Computed values

With transition-state theory on HSE06-D3(BJ)//r²SCAN+rVV10, we obtain for the reaction O-H* + PH3 → O-PH2* + H2 on methylated amorphous SiO2 (a model of SiOCH), with 2.8 Si-CH3 and 1.4 OH per nm² (1.45 nm² cell, gas at 10 Pa) (remark: not checked against measurements; one patch of a glass that a learned potential made; the slab may have a lower form) a log10 of the rate constant of desorption of the gaseous product in s⁻¹ (250 °C) of 12.3.